Computed values

Task: estimate the optPBE-vdW result for a neutral Zn-on-Au antisite in RuAuZn2 (P4/mmm) (32-atom cell, from the pure elements) (remark: doubtful: it includes the strain energy of another functional's geometry).
Answer: defect formation energy -0.16 eV

Task: estimate the HSE06 result for V_Al^× (11-fold site) in HfCoAl5 (P4/mmm) (28-atom cell, from the pure elements) (remark: doubtful: it includes the strain energy of another functional's geometry).
Answer: defect formation energy 2.02 eV